Calculated properties

According to DD-PBE0 on HSE06 geometries, C on Si's site next to Sn on Si's site in alpha-quartz SiO2 (space group P3221) (charge +1, spin 1/2, about C1 symmetry, nucleus: Si with 4 O at 1.61 to 1.62 Å, 4.16 Å from the atom with the most spin) (remark: the isotropic part lacks core polarization) has a ²⁹Si Fermi contact term of -0.88 MHz and an axial spin-dipolar term b of the ²⁹Si A-tensor (A∥ = a_iso + 2b) of -0.34 MHz.